Calculated properties

## B4MnW (P21/m)
SevenNet-l3i5 (machine-learned potential) results
cell volume per atom: 8.7 A^3/atom

## Hf5O6Zr (P-6)
r²SCAN results
mass density: 11.93 g/cm^3
average distance from each atom to its closest neighbor: 2.161 Å
lattice parameter a: 5.225 Å
unit-cell edge length c: 6.356 Å
average distance between Zr and its 3 nearest neighbours: 2.264 Å
average distance between Hf and its 3 nearest neighbours: 2.191 Å